Simulation summary

mBEEF predicts that the (100) face of MgY$_{2}$Se$_{3}$ (I4/mmm) (7.9 Å film) has a density of states within about 0.2 eV of the Fermi level of 0.432 states/eV per atom. PBEsol+SOC predicts that ZrCoSi$_{3}$ (Cmmm) has a density of states within about 0.2 eV of the Fermi level of 0.315 states/eV per atom. SOGGA predicts that the (001) surface of Nb2O2F3 (C2/c) (8.1 Å film) (remark: doubtful: it includes the strain energy of another functional's geometry) has a surface energy of 1.0 J/m2. LDA gives SrAuAl$_{6}$ (P4/mmm) a density of states within about 0.4 eV of the Fermi level of 0.234 states/eV per atom. PBEsol0 predicts that Sb on the Ag site (Sb$_\text{Ag}$) in wurtzite-stannite Ag$_{2}$HgSnSe$_{4}$ (1 in 8) has a calculated widest gap near the Fermi level of 1.588 eV and a calculated gap between filled and empty levels of 1.588 eV. HSE06 predicts that a neutral Ti vacancy (V$_\text{Ti}$) (next to 8 Ti) in Ti$_{3}$Ag$_{2}$ (I4/mmm) (25-atom cell) has a density of states within about 0.4 eV of the Fermi level of 0.654 states/eV per atom. HSE06 gives a (0001) slab of MgAg$_{3}$In$_{3}$ (about 11 Å thick (on the ordered crystal's own axes), with Tl for the outermost In) (remark: doubtful) a work function of 3.8 eV. PBEsol gives the (110) face of Pu (Fddd) (10.3 Å film) a work function of 3.6 eV. r2SCAN+D3(BJ) gives Si substituting for Al in NaMg2AlS4 (I-42m) (1 in 8) a net spin moment of the cell of 1 μB and a largest spin moment on one atom of 0.258 μB. HSEsol+SOC predicts that the (110) face of HfZrMoIr (F$\bar{4}$3m) (9.2 Å film) (remark: doubtful: it includes the strain energy of another functional's geometry) has a surface energy of 2.7 J/m2. HISS gives vanadium on the Ti site in TiNb$_{2}$Mo$_{5}$ (I4/mmm) (1 in 4) a density of states within about 0.4 eV of the Fermi level of 0.598 states/eV per atom. r2SCAN+D3(BJ) gives a neutral Nb vacancy (V$_\text{Nb}$) (site 2 of 2) in TiNb (I4/mmm) (32-atom cell, Ti-rich) a defect formation energy of 2.4 eV. AM05 gives a neutral Ge vacancy (V$_\text{Ge}$) in Ti$_{4}$Co$_{7}$Ge$_{6}$ (Im$\bar{3}$m) (34-atom cell, from the pure elements) (remark: doubtful: it includes the strain energy of another functional's geometry) a defect formation energy of 3.1 eV. MS-PBEl predicts that Al substituting for Ga in LaY3Ga4 (P4/mmm) (1 in 16) has a density of states within about 0.4 eV of the Fermi level of 0.506 states/eV per atom. PBEsol gives ordered Hg$_{0.2}$Zn$_{0.2}$Cd$_{0.6}$S$_{0.2}$Te$_{0.8}$ (P1) an energy of mixing from HgZn4STe4 and HgCd4STe4 in the I-4 structure of 0.915 meV/atom. MGGAC predicts that Ti$_{6}$SnGePt (P$\bar{6}$) has a density of states within about 0.4 eV of the Fermi level of 0.896 states/eV per atom.